Simulation summary

Formula & Space group & Case & Theory & Remark & Result \\
\hline
BeZn3Se4 (beryllium zinc selenide) & P-43m & As at the Se position, site fraction 1/16 & MS-PBEl & doubtful: it includes the strain energy of another functional's geometry & energy of substitution 2.09 eV \\
ordered In0.5Al0.5S(100) slab & C2 & 15.0 Å thick & HSEsol & doubtful: it includes the strain energy of another functional's geometry & specific surface energy 0.08 J/m² \\
SrMg6Zn4 & P-6m2 & neutral Mg interstitial, 33-atom cell, from the pure elements & LAK & doubtful: it includes the strain energy of another functional's geometry & formation enthalpy 2.08 eV \\
K6AsBi & P-6m2 & - & DFT-r2SCAN & - & computed band gap 0.44 eV \\
Ta3W2Mo2 & P-1 & - & MACE-MPA-0 (machine-learned potential) & - & E_f -0.09 eV/atom \\
intermetallic TiCu6Al6 & C2/m & neutral antisite Cu on the Al sublattice (site 1 of 3), 26-atom host supercell & DFT-HSE06 & - & D(E) averaged from about 0.4 eV below to about 0.4 eV above E_F 0.272 states/eV per atom \\
intermetallic VFe2Pt2(100) slab & C2/m & 8.9 Å thick & DFT-r2SCAN & doubtful & electron work function 4.31 eV \\
Nb3SiN(110) slab & Cmcm & 9.4 Å thick & DFT-HSE06 & - & D(E) averaged from about 0.2 eV below to about 0.2 eV above E_F 0.383 states/eV per atom \\
ScPd & Pm-3m & neutral O interstitial, 32-atom cell & vdW-DF2 & - & D(E) averaged from about 0.4 eV below to about 0.4 eV above E_F 0.764 states/eV per atom \\
Cd2HgSSe2 & I-4m2 & - & PET-MAD-S 1.6 (machine-learned potential) & without LO-TO splitting & top zone-centre optical mode 248 1/cm \\
intermetallic Mn2CoSn & F-43m & Mo at the Mn position (next to 4 Co and 4 Mn), site fraction 1/16 & HSE03 & - & D(E) averaged from about 0.4 eV below to about 0.4 eV above E_F 0.264 states/eV per atom; spin polarization near the Fermi level -16.75 %; total spin moment per cell 70.93 μ_B; largest atomic spin magnetic moment 3.973 μ_B \\
Ti6C5O & C2/m & (010) surface, 13.6 Å film & vdW-DF3-opt1 & - & D(E) averaged from about 0.2 eV below to about 0.2 eV above E_F 0.392 states/eV per atom \\
MgTa2O6 (magnesium ditantalate) & P4_2/mnm & Ni at the Mg position, site fraction 1/4 & DFT-r2SCAN & - & total spin moment per cell 2 μ_B; largest atomic spin magnetic moment 1.690 μ_B \\
orthorhombic yttrium nickelate perovskite(100) slab & - & 8.2 Å thick & DFT-HSE06 & - & computed band gap 1.19 eV \\
Sr2LaF8 (strontium lanthanum fluoride) & Immm & (001) facet, 6.1 Å thick & DFT-HSE06 & - & computed band gap 0.00 eV \\
1T-TiS2 & P-3m1 & Zn substituting for Ti, 1 in 9 & rVV10 & - & D(E) averaged from about 0.4 eV below to about 0.4 eV above E_F 0.341 states/eV per atom \\
Ti3MoC3 & Cmcm & (001) surface, 8.6 Å film & PET-OMAD-S (machine-learned potential) & - & specific surface energy 2.01 J/m² \\
ordered Mg0.5Cd2.5Ga & Amm2 & - & DFT-r2SCAN & - & computed band gap 0.00 eV \\
intermetallic GdY2Zn6Al6 & Fmmm & - & MACE-MPA-0 (machine-learned potential) & - & E_f -0.41 eV/atom \\
intermetallic Sr2Ag4ZnAl3 & P-4m2 & - & DFT-PBEsol & - & D(E) averaged from about 0.4 eV below to about 0.4 eV above E_F 0.544 states/eV per atom \\
La2Pt4GeSi3 & P-4m2 & - & DFT-r2SCAN & - & D(E) averaged from about 0.4 eV below to about 0.4 eV above E_F 0.474 states/eV per atom \\
ordered Mg0.5Hg0.5Se(100) slab & Pna2_1 & 3.7 Å thick & TM & - & electron affinity χ 3.70 eV \\
Rb3KIn4Sb4H4 & R3m & - & AM05 & doubtful: it includes the strain energy of another functional's geometry & formation energy referenced to the R3m phases of KInSbH and RbInSbH 0.254 meV/atom \\
intermetallic FeCo4Ga3 & P4/mmm & - & DFT-r2SCAN & doubtful & spin polarization near the Fermi level 23.57 % \\